Computed values

Calculations on Ga2Si2O7 (#12) with HSE yield a computed band gap of 5.74 eV. Calculations on Cd6S2Se3Te (#156) with Stillinger-Weber (force field) yield a C44 of 28.89 GPa, a Poisson's ratio (Voigt–Reuss–Hill average) of 0.258, a polycrystalline longitudinal elastic wave velocity vl of 4.126 km s⁻¹, a polycrystalline transverse sound velocity of 2.356 km s⁻¹ and a Debye characteristic temperature from elastic data of 257.8 K. Calculations on YHfZr2 (Cmmm) with PET-MAD-S 1.6 (machine-learned potential) yield a volume of 24.7 Å³ per atom. With HSE, we obtain for BaY (P-6m2) a ΔHf of 0.34 eV per atom. Experiment gives AlF3 (R-3c) a refractive index of 1.38 (average index). Calculations on α-aluminum fluoride with r²SCAN+D3(BJ)-ATM yield a ⟨ε∞⟩ of 1.941, a n∞ (orientational average) of 1.393 and a birefringence Δn (ne − no) of 0.001. With HSE, we obtain for K2SnNbO6 (#225) a computed band gap of 0.00 eV. Calculations on ScRh2Pt (#123) with PBEsol+DMFT yield a maximum dynamically screened moment of a d shell in the paramagnetic state of 0.096 μB, a largest unscreened (instantaneous) d-shell local moment of 1.231 μB and a quasiparticle mass enhancement factor m*/mb of 1.109. With GGA-PBEsol, we obtain for GaBP2 (#115) (P = 4 GPa) a volume of 15.0 Å³ per atom. With GGA-PBEsol, we obtain for TiRuV2N4 (#156) a volume of 10.4 Å³ per atom. With HSE, we obtain for IrCu2Al (#216) a DOS within ~0.2 eV of EF of 0.275 states/eV per atom and a mean carrier speed at the Fermi energy of 9.173 10⁵ m/s. Calculations on SrMgZn2Ge2 (#164) (-2.4% biaxial strain in (0001), no Poisson relaxation) with r²SCAN yield a DOS within ~0.2 eV of EF of 0.109 states/eV per atom and a mean in-plane stress (negative in compression) of -5.170 GPa. With GGA-PBEsol, we obtain for CaSrGaSi (#38) a ΔHf of -0.51 eV per atom. With LDA, we obtain for Y3NiAl5 (#189) a volume of 19.1 Å³ per atom. With PET-OMat-S (machine-learned potential), we obtain for Cu2HgGeS2Te2 (#5) ((010) biaxial strain, ε = -2%) (remark: without LO-TO splitting) an ω_max(Γ) of 321 1/cm. With WC, we obtain for mercury peroxide (#205) (P = 5 GPa) a DOS within ~0.4 eV of EF of 0.282 states/eV per atom. With GGA-PBEsol, we obtain for NaTaO2 (#194) a volume of 10.8 Å³ per atom. With G0W0+BSE, we obtain for Li3BrI2 (#139) an index of refraction at 589 nm (excitons included) of 2.033. Calculations on AlSiSe (#166) with r²SCAN+rVV10 yield an electron effective mass of 0.67 m₀. Calculations on Pd2NiSn4 (#166) with r²SCAN yield a DOS within ~0.2 eV of EF of 0.354 states/eV per atom. With PET-OMAD-S (machine-learned potential), we obtain for Cu2CdSiSTe2Se (#8) (applied [100]–[010] shear of +1.2%) a lowest q = 0 optical phonon frequency ν_opt (minus sign if imaginary) of 40.16 1/cm. Calculations on CsRbLi2Se2 (#99) with HSE yield a lowest q = 0 optical phonon frequency ν_opt (minus sign if imaginary) of 58.84 1/cm. Calculations on MoPt (#51) ((010) biaxial strain, ε = -2.4%) with SevenNet-l3i5 (machine-learned potential) yield a volume of 15.2 Å³ per atom. With PET-OMat-S (machine-learned potential), we obtain for W4MoC5 (#187) a volume of 10.5 Å³ per atom. Calculations on SnSi3 (Pmmn) (-2.25% biaxial strain in the (010) plane, other dimensions held) with OFR2 yield a strain energy of 15.72 meV/atom and a mean in-plane stress (negative in compression) of -4.733 GPa.